Calculated properties

We ran PBEsol on P substituting for N (site 5 of 5) in Sc3In3Ga2N8 (C2/m) (1 in 24) and found that its substitution energy E<sub>sub</sub> is 2.28 eV.

When a Cl dopant on a Br site (Cl<sub>Br</sub>) (4-fold site) in TlSnBr<sub>3</sub> (Cmcm, no. 63) (1 in 18) is calculated with PBEsol, the substitution energy E<sub>sub</sub> is -0.21 eV.